Compound	Symmetry	System	Functional	Remark	Result	lab value
LiMgN	F-43m	-	HSE	-	formation energy -0.67 eV atom⁻¹	-
Ir2Mo3O12	Ia-3d	-	r2SCAN+U	-	density 5.44 g/cm3; decomposition energy (negative if stable) 104 meV atom⁻¹	-
BiTiRuO6	P312	-	r²SCAN	-	average volume per atom 12.7 Å³/atom	-
Li4CuB4	P-3m1	-	r2SCAN+rVV10	-	compression modulus 48 GPa	-
WC	P63/mmc	-	r²SCAN	-	formation energy 0.06 eV atom⁻¹	WC (P-6m2): formation enthalpy = -40.54 kJ/mol, or -0.2101 eV/atom (298 K)
Mn5Fe2	C2/m	-	r²SCAN	-	density 6.87 g/cm3; cohesive energy (E_coh) 3.56 eV atom⁻¹; density of states at the Fermi level 0.448 per eV per atom	-
MoCuCd6As16	I222	-	r2SCAN+rVV10	-	compression modulus 53 GPa	-
IrIn31Sb32	Cm	-	r2SCAN+rVV10	-	formation energy -0.15 eV atom⁻¹	-
Zn5Sb2Te4	P42/mnm	-	r2SCAN+rVV10	-	formation energy -0.35 eV atom⁻¹	-
KMnZnAs2	I-4m2	-	r²SCAN	-	largest local moment 3.88 μB; magnetization 0.40 T; magnitude of the spin polarization at the Fermi level 100 %; FM stabilisation energy against the most favourable competing order 56 meV per magnetic atom	-
La2Ru3Os	R-3m	-	r²SCAN	-	average volume per atom 19.0 Å³/atom	-
KScSeS	R3m	(10-17) surface	r2SCAN+rVV10	-	surface energy γ 0.56 J m-2	-
Li2AgSc3S6	P31m	(0001) surface	r²SCAN	perhaps lowered by a distortion	surface energy γ 0.48 J m-2	-
NaCaHO	P4/nmm	-	derived from HSE06, and from the study of self-trapping (r2SCAN+rVV10, with the carrier's self-interaction removed), with any spin-orbit correction	-	theoretical band gap (including any spin-orbit correction) minus the self-trapped hole level depth 1.47 eV	-
NaHf2V2Ge2O	P4/nmm	-	r²SCAN	-	density 8.22 g/cm3; decomposition energy (negative if stable) 95 meV atom⁻¹; cohesive energy (E_coh) 5.30 eV atom⁻¹; density of states at the Fermi level 0.27 per eV per atom	-
CrTa16Mo7O48	P-1	-	r2SCAN+U	the magnetic order is undecided	total magnetic moment per atom 0.08 Bohr magnetons per atom	-
KLiBa2Th4CO3F12	Cmmm	(001) surface	band alignment in G0W0 (on r2SCAN's bands)	-	G0W0 ionization potential of the most stable surface 2.18 eV; G0W0 electron affinity -2.90 eV	-
CaFe2O4-type CaCo2O4	-	-	r2SCAN+U	-	compression modulus 216 GPa	-
MgSO4	I41/a	-	r²SCAN	-	theoretical bandgap energy 5.93 eV	-
GaAl3Te5	R32	-	derived from HSE06, and from the study of doping limits (r2SCAN+rVV10, against HSE06's band edges)	-	Fermi energy range ΔEF between the two doping limits 0.04 eV	-
Sc11Te16	C2/m	-	r2SCAN+rVV10	-	total magnetic moment per atom 0.00 Bohr magnetons per atom	-
Li3Hg2Zn7In3S15	Cm	-	HSE	-	theoretical bandgap energy 2.60 eV	-
Ho5Ir4Si10	P4/mbm	-	r²SCAN	4f moments left out	total magnetic moment per atom 0.00 Bohr magnetons per atom	-
Cu2Au13	P-1	-	r²SCAN	-	density 17.68 g/cm3; decomposition energy (negative if stable) 13 meV atom⁻¹; cohesive energy (E_coh) 3.49 eV atom⁻¹; density of states at the Fermi level 0.26 per eV per atom	-
SrTa2O6	R32	-	HSE	-	total magnetic moment per atom 0.00 Bohr magnetons per atom	-
Sc17Ti4Ta4C21	P-1	-	r²SCAN	-	density 5.26 g/cm3; decomposition energy (negative if stable) 24 meV atom⁻¹; cohesive energy (E_coh) 6.80 eV atom⁻¹	-
CaY4N4	R3m	-	r²SCAN	-	density 4.88 g/cm3; decomposition energy (negative if stable) 84 meV atom⁻¹; cohesive energy (E_coh) 5.85 eV atom⁻¹	-
BaSrTe2	R-3m	-	r2SCAN+rVV10	-	formation energy -2.07 eV atom⁻¹	-
SmRuGe	Pnma	-	r²SCAN	4f levels left out	theoretical bandgap energy 0.00 eV	-
LiAlMo2N4	Pnnm	H_i	r²SCAN	-	V(host + one H atom) − V(host) 2.7 Å^3; difference in total cell magnetic moment (with minus without one interstitial H atom) 0.00 μB	-
Tl2GeO3	P63/mmc	(0001) surface	r²SCAN	-	valence band maximum below the vacuum level 5.10 eV	-
TiNi14Si	Amm2	-	r²SCAN	-	density 8.61 g/cm3; decomposition energy (negative if stable) 107 meV atom⁻¹; cohesive energy (E_coh) 4.77 eV atom⁻¹; density of states at the Fermi level 1.06 per eV per atom	-